Computed values

MoTaCN(11-20) slab (No. 187), 4.4 Å thick by PBEsol => density of states within about 0.2 eV of the Fermi energy 0.652 states/eV per atom